## MnCd2Te3 (P3m1)
Boltzmann equation in the hybrid HSE06 results
remark: without scattering by spins
HSE06 anisotropy ratio (max/min) of the lattice thermal conductivity at 300 K: 1.16
HSE06 lattice thermal conductivity along the least conductive direction at 300 K: 5.40 W/m-K
orientationally averaged κph at T = 300 K from the BTE with HSE06 force constants: 5.97 W/m-K

## TlFe2Cl6 (P-31m), (10-10) surface
r2SCAN results
VBM depth below vacuum: 6.31 eV

## In3YS6 (P21/m)
HSE06+D3 results
net magnetization: 0.00 Bohr magnetons per atom

## NbCuO3 (C2/m)
the Bethe-Salpeter equation for an X-ray absorption spectrum (on r2SCAN's bands) results
remark: at one of O's 4 sites
X-ray absorption cross section at the first maximum of the oxygen K edge from the Bethe–Salpeter equation: 1.71 Mb

## CuPd3Sc4 (P4/mmm)
isotropic Eliashberg theory in PBEsol results
isotropic Eliashberg Tc: 0.0 K

## Pt3S2 (R32)
r2SCAN, from the Fermi surface results
average plasma frequency ωp: 3.23 eV

## CoCuAg2O4 (P2/m)
r2SCAN+U results
net magnetization: 0.00 Bohr magnetons per atom

## SnSe2 (P21/c)
r2SCAN+rVV10 results
formation enthalpy: -0.36 eV atom⁻¹
measured: SnSe2 (P-3m1): formation enthalpy -125 kJ/mol (298 K)